Calculated properties

- α-cristobalite SiO₂(101) at a coverage of 4.9 F/nm², recoil ejection of SiF from the surface, kick 50° from the outward normal at a random open azimuth to the group SiF as a whole, which has 3 Si-O bonds to the surface and whose Si lies 1.45 Å below the highest atom, 1.63 nm² cell at 0 K, one trajectory after a recoil of 29.55 eV: r2SCAN molecular dynamics potential energy change ΔV at 90.76 fs along the trajectory 17.60 eV
- HfO₂ (polar orthorhombic, No. 29) doped with Sr and W on 3.12% and 3.12% of the cation sites respectively, cell and ions relaxed to zero stress, single Hf₃₀SrWO₆₄ SQS cell: r2SCAN+rVV10 cell volume normalised by the number of cation sites 33.39 Å3, average anion off-centring along the polar direction, relative to the fluorite sites 0.283 angstrom
- amorphous oxide with a metal composition of In:Ga:Zn = 1:4:1, O atom (neighbours Ga at 1.77 Å (which has 4 O), Zn at 1.89 Å (3 O), Zn at 1.97 Å (4 O); 2.94 Å from the defect) at an O vacancy (charge +2; the missing O was bonded to 3 Ga; nearest metals Ga at 2.3 Å, Ga at 2.3 Å, Ga at 2.9 Å, Zn at 3.0 Å and Ga at 3.0 Å): r2SCAN ΔSCF (remark: not checked against measurements; a learned potential made the glass; includes a lasting rearrangement of the glass; without the cell's charged background, about 0.2 eV higher per unit of positive charge) core-electron binding energy shift ΔCEBE of O 1s from the O mean in the defect-free film 0.23 eV
- amorphous oxide with a metal composition of In:Ga:Zn = 3:1:1, Ga atom (bonded to 4 O; 3.47 Å from the defect) at an O vacancy with one H 2.2 Å away (charge -1; as H on metal; the missing O was bonded to 4 In; the metals nearest to the vacant site are In at 1.8 Å, In at 2.0 Å, In at 2.4 Å, In at 2.6 Å and In at 3.7 Å): r²SCAN (remark: not checked against measurements; a learned potential made the glass; it may ionize in a larger cell; metals trap two of the electrons, and in HSE06 such forms are almost never as stable as charge +1; without the cell's charged background, about 0.2 eV higher per unit of positive charge; with the core hole its sign may differ) Ga 1s BE shift (initial state only) vs. mean Ga BE of the defect-free film -0.09 eV, Ga 1s binding energy shift in the initial-state approximation, relative to the same atom without the defect -0.05 eV
- amorphous InGaZnO₄ with a low mass density of 4.75 g cm⁻³, O atom (neighbours Ga at 1.85 Å (which has 4 O), Zn at 1.91 Å (3 O), Ga at 1.92 Å (3 O); 3.11 Å from the defect) at an O vacancy with two H 3.0 Å away (charge +1; as H2; the missing O was bonded to 1 Ga and 2 Zn; the metals nearest to the vacant site are Ga at 1.8 Å, Zn at 2.6 Å, Zn at 2.8 Å, In at 3.1 Å and Ga at 3.7 Å): HSE06 on r2SCAN geometries (remark: not checked against measurements; a learned potential made the glass; the structure isn't a minimum in HSE06; this form is never the stable one in HSE06) isotropic component of the ¹⁷O hyperfine tensor -100 MHz, oxygen-17 principal hyperfine parameter A of smallest magnitude -86.0 MHz, ¹⁷O hyperfine coupling Ayy (intermediate-magnitude principal value) -87.0 MHz, ¹⁷O hyperfine principal value (largest in magnitude) -126 MHz
- outward diffusion of F at the Si-terminated hexagonal MoSi2(10-11) surface, 1.4 F atoms/nm², from its most stable site 2.15 to 4.3 Å deep to that up to 2.15 Å deep: BEEF-vdW on rescaled rev-vdW-DF2 geometries (remark: not checked against measurements; metastable, as a structure with a displaced host atom lies lower; the saddle leads to a state with a displaced host atom; not the effective barrier, as the route passes a lower minimum that would trap the atom) saddle-point energy relative to the initial site, ZPE not included 0.48 eV
- a-GeS₂, one Cl2 molecule, at the bottleneck of one simulation cell, centered 1.91 Å from the nearest atom of the unperturbed glass, shortest guest–host contact Cl···S 3.06 Å: r2SCAN+rVV10 (remark: not checked against measurements; a learned potential made the glass; for the intact gas, which may also react with the glass) Ea for permeation (highest transition state on the easiest route through the glass vs. the free gas) 0.81 eV, Ea for diffusion (highest transition state on the easiest route through the glass vs. the most stable site) 1.33 eV, ZPE correction to the permeation barrier 0.03 eV
- bare W(110), reaction Cu(acac)2 → Cu(acac)* + acac* (dissociative adsorption), 1.13 nm² cell: RPBE//r2SCAN+rVV10 (remark: not checked against measurements; other bonds change too) energy change on going from the separated reactants to the product -2.66 eV